Calculations on an O atom (bonded to 3 In and 1 Zn; 3.70 Å from the defect) at interstitial H (charge -1; as H on metal; nearest metals In at 2.0 Å, In at 2.0 Å, Zn at 2.4 Å, Zn at 2.8 Å and In at 3.6 Å) in a-InGaZnO (In:Ga:Zn = 5:1:3) with LAK on r2SCAN geometries (remark: such values missed their lab check; a learned potential made the glass; usually not the lowest form at this charge; the sign means little, as η is near 1) yield a quadrupole coupling C_Q of ¹⁷O of -2.09 MHz. Calculations on the W/Mo(7 ML)/W heterostructure with all layers bcc (110) (bottom layer first, strain at most 0.4%, close-packed rows parallel) with PBEsol + Landauer transport (remark: the same calculation in r2SCAN missed its lab check on sharp joins of pure metals; an idealized interface; may not be converged) yield a specific resistance of 0.146 fΩ m², a mean electron reflection probability of 11.5 % and a Landauer conductance per area of 0.7872 ×10¹⁵ S/m². Calculations on an unsupported nanowire of diameter 1.34 nm with its axis along [110], made of niobium [Im-3m] (36 atoms per period) with DFT (r2SCAN) (remark: magnetic here, unlike the bulk, perhaps spuriously; functionals differ widely on its moments) yield a density of states at the Fermi level of 0.877 states/(eV atom). Calculations on Yb-doped polar orthorhombic HfO2 (Pca2₁) with Yb on 12.5% of cation sites and charge-compensating vacancies on 3.12% of O sites (mechanically free, single Hf28Yb4O62 SQS, monodomain, long axis as 1, polarization as 3, sign of P taken from the fluorite reference) with hybrid DFT (HSE06) (remark: not checked against measurements) yield an elastic constant C44 of 80 GPa, an elastic constant C55 of 60 GPa and an elastic constant C66 of 104 GPa. Calculations on atomic fluorine on Ru(0001) precovered with a monolayer of H at fcc hollow sites (areal density of adsorbates: 0.99 nm⁻²) with RPBE (remark: not checked against measurements; at best metastable, as a reacted form is lower in r2SCAN+rVV10) yield an adsorption energy (negative if bound) of -2.61 eV and an adsorption energy (against half a free F2 molecule) of -1.62 eV. Calculations on t-phase ZrO2 (space group P42/nmc) with 6.25 cation% Ge (Zr30Ge2O64 SQS supercell, one configuration, matched to the polar phase's (111) plane at +3% biaxial strain, own lowest-energy orientation) with DFT-PBEsol (remark: not checked against measurements; the tetragonal cell is distorted, and is tetragonal only on average) yield a calculated band gap (counting any defect levels) of 4.05 eV. Calculations on an ordered monolayer of the amine C4H11N (R-NH2 → RNH2*, R = butyl) on Cu(111) (clean surface) (4.55 × 10¹⁴ molecules/cm², 1 per cell) with rev-vdW-DF2 (remark: this kind of calculation missed its lab check) yield a monolayer thickness (from the uncoated surface's top atom to the molecules', not counting H) of 6.7 Å. Calculations on the reaction Zn* + 2 F* + CH4(g) → ZnF(CH3)(g) + HF(g) at the added Zn atom (originally bonded to 5 F) on ZnF2(110) with an extra ZnF2 formula unit (1.65 nm² surface cell) with rev-vdW-DF2//r2SCAN+rVV10 (remark: r2SCAN+rVV10 missed its lab check on which materials etch) yield an overall reaction energy per atom removed of 2.34 eV. Calculations on Cr at the Si position in α-quartz silica [P3_221] (q = 0, S = 1, approximate C2 symmetry) with PBEsol on HSE06 geometries yield a net spin on all the Cr atoms of 1.72 electrons, a net spin on all the O atoms of 0.25 electrons and a net spin on all the Si atoms of 0.03 electrons. With PBEsol (partly with r2SCAN force constants) + T-matrix and Boltzmann transport, we obtain for N at a substitutional site in carbon [Fd-3m] (1 × 10²⁰ cm⁻³ neutral defects, each with 1 unpaired spin) (remark: the same calculation in r2SCAN missed its lab check; leaves out scattering by the defect's spin or reorientation; from a small supercell, whose images affect the defect strongly) a mean phonon-defect scattering rate from the force-constant change alone (4 THz) of 0.097 ns⁻¹, a mean phonon-defect scattering rate from the force-constant change alone (6 THz) of 0.54 ns⁻¹, a mean phonon-defect scattering rate from the force-constant change alone (8 THz) of 2.0 ns⁻¹, a mean phonon-defect scattering rate from the force-constant change alone (12 THz) of 17 ns⁻¹, a mean phonon-defect scattering rate from the force-constant change alone (16 THz) of 60 ns⁻¹ and a mean phonon-defect scattering rate from the force-constant change alone (24 THz) of 54 ns⁻¹. With DFT (r2SCAN), we obtain for Cu at the Hf position in hafnium silicate [I4_1/amd] (lowest formation energy configuration for each q) (remark: not checked against measurements) a transition level above valence band (-1/-2) of 1.39 eV, a pressure coefficient of the transition level's height above the valence band (-1/-2) of 15 meV/GPa and a pressure coefficient of the transition level's depth below the conduction band (-1/-2) of 9 meV/GPa. Calculations on threefold-coordinated Si atom bonded to two Si and one O, close to the Al2O3/Si(001) interface (0.6 Å deep in Si, interface 1, top Al2O3/Si(001) interface) with DFT (r2SCAN) (remark: one site in one model; shallow levels aren't counted) yield a stable charge with the Fermi level at the VBM of Si of 1 e and a stable charge with the Fermi level at the CBM of Si of -1 e. Calculations on the gas-phase dissociation IrCp(C2H4)⁻ → Ir(C2H4)⁻ + Cp with ωB97M-V//ωB97X-D3(BJ) (remark: not checked against measurements; a ground state's spin is unsure; spin-contaminated) yield a dissociation energy at 0 K of 4.28 eV. With CCSD(T)//ωB97X-D3(BJ), we obtain for the gas-phase ion-pair formation e⁻ + Ta(NtBu)H2 → Ta(NtBu)H⁺ + H⁻ + e⁻ (remark: not checked against measurements) a thermochemical threshold energy at 0 K of 9.13 eV. Calculations on the gas-phase protolysis Ni(CH2CHCH2)Cp + HCOOH → Ni(HCOO)Cp + CH3CHCH2 with ωB97M-V//ωB97X-D3(BJ) (remark: this method missed its lab check on activation energies; spin-contaminated; part of the path wasn't followed, so the barrier may be higher) yield an activation enthalpy at 298 K (from separated reactants, singlet path) of 57.0 kJ/mol. With transition-state theory on ωB97M-V//r2SCAN+rVV10, we obtain for the reaction RuCpEt(CO)2 → Ru(C5H5)Et(CO)* + CO (RuCpEt(CO)2 = dicarbonyl(cyclopentadienyl)(ethyl)ruthenium) on AlN(0001), with NH2 on three in four of the top Al atoms and NH3 on the rest (1.00 nm² cell, gas at 10 Pa) (remark: r2SCAN+rVV10 missed its lab check on sticking probabilities; a lower path may exist; the polar slab has an unscreened field) a Arrhenius activation energy of the reaction from the adsorbed state (250 °C) of 1.91 eV, a log10 of the rate constant of the reaction from the adsorbed state in s⁻¹ (250 °C) of -4.6, a log10 of the reverse rate constant in s⁻¹ (250 °C) of 6.3 and a log10 of the reaction probability per collision (250 °C) of -16.5. With scalar-relativistic PBE0, we obtain for an isolated pair of neutral Li and Re atoms (lowest electronic state found, head-on collision, by centre-of-mass energy) (remark: not checked against measurements) a distance of closest approach (at 300 eV) of 0.534 Å, a distance of closest approach (at 1000 eV) of 0.3502 Å and a distance of closest approach (at 3000 eV) of 0.2198 Å. Calculations on randomly placed W vacancies in WC [P-6m2] (11.8 per 100 lattice sites, or 24% of the W sites) with DFT-PBEsol (remark: some light atoms bonded to each other; not fully relaxed) yield a root-mean-square displacement of the atoms from their lattice sites of 0.36 Å and a largest principal strain against the perfect crystal at equal volume (in any cell, uncertain by up to 2 points) of 2.4 %. With DD-r2SCAN, we obtain for Sc at a substitutional site in diamond cubic silicon [Fd-3m] (net magnetization 1 μB (q = 0), 0 μB (q = -1)) (remark: such values missed their lab check) an effective phonon energy (charge 0, along the 0/-1 configuration coordinate) of 13 meV, a relaxation energy (charge -1, from the geometry of charge 0) of 0.21 eV, a Huang Rhys factor (charge -1, from the geometry of charge 0) of 14, an effective phonon energy (charge -1, along the 0/-1 configuration coordinate) of 15 meV and an emission width at 0 K (electron capture at charge 0) of 0.09 eV. Calculations on gaseous IrCl(CO)3 (name: tricarbonylchloroiridium) with ωB97M-V//ωB97X-D3(BJ) yield a ground-state spin multiplicity of 1. With ωB97M-V//r2SCAN+rVV10, we obtain for the reaction Sn* + WF6(g) → [1 W in Sn's place, with 2 F adsorbed]* + SnF4(g) at a top Sn atom (originally bonded to 5 O) on clean rutile SnO2(110) surface (1.29 nm² surface cell) (remark: not checked against measurements; sensitive to the slab's thickness) a reaction energy of the conversion of 0.90 eV. With rev-vdW-DF2, we obtain for the reaction Rh(C2H4)2* → Rh(C2H4)* + C2H4* on Si-terminated MnP-type RhSi(011) (axes b < a < c) (remark: this method puts whole depositions too far uphill) a reaction energy (each species adsorbed separately) of 0.05 eV. With ωB97M-V//ωB97X-D3(BJ), we obtain for the gas-phase abstraction Ru(EtCp)(dmpd) + CH3 → Ru(cyclo[C(CHCH3)CHCHCHCH])(dmpd) + CH4 (dmpd: 2,4-dimethylpentadienyl) a Eckart tunneling factor at the highest transition state (100 °C) of 9.2, a Eckart tunneling factor at the highest transition state (200 °C) of 3.7, a Eckart tunneling factor at the highest transition state (300 °C) of 2.4 and a Eckart tunneling factor at the highest transition state (400 °C) of 1.9. With r2SCAN + T-matrix and Boltzmann transport, we obtain for Na at the C position in 4H-silicon carbide (4H, C(h) site, q = +3, Na off-site in an interstitial-vacancy-like geometry, no phonon-carrier scattering, n_def = 1e20 cm⁻³) (remark: this method missed its lab check on dopants that give free carriers) a mean phonon-defect scattering rate from the mass change alone (2 THz) of 0.011 ns⁻¹, a mean phonon-defect scattering rate from the mass change alone (3 THz) of 0.057 ns⁻¹, a mean phonon-defect scattering rate from the mass change alone (4 THz) of 0.19 ns⁻¹, a mean phonon-defect scattering rate from the mass change alone (6 THz) of 1.2 ns⁻¹, a mean phonon-defect scattering rate from the mass change alone (8 THz) of 7.1 ns⁻¹ and a mean phonon-defect scattering rate from the mass change alone (12 THz) of 6.0 ns⁻¹.